DFT results

WC gives Al3P2As (010) (space group Imm2, #44) (5.9 Å thick film) (remark: doubtful: it includes the strain energy of another functional's geometry) a surface formation energy of 1.02 J/m².

When Zr (α (hcp), P63/mmc) is measured, the mean surface energy is 1.9 J/m². DFT (PBE) gives omega-phase Zr (0001) (14.5 Å thick film) (remark: doubtful: it includes the strain energy of another functional's geometry) a surface formation energy of 2.05 J/m².